Pb2Cd2SSe3 [Cm]; hybrid DFT (HSE06); volume: 25.3 Å³/atom
K2LiP [Cmcm]; DFT (PBEsol) (remark: without LO-TO splitting); top optical phonon: 523 cm-1